DFT results

According to HSE06, a defect pair of a Fe atom occupying a Ga lattice site and a N self-interstitial in α-GaN (charge -1, spin 3/2, about Cs symmetry, nucleus: Ga with 5 N at 1.92 to 2.03 Å, 3.17 Å from the atom with the most spin) (remark: the isotropic part lacks core polarization) has a principal ⁶⁹Ga hyperfine value (smallest in size) of 12.7 MHz, a principal ⁶⁹Ga hyperfine value (middle in size) of 14.5 MHz and a principal ⁶⁹Ga hyperfine value (largest in size) of 16.5 MHz.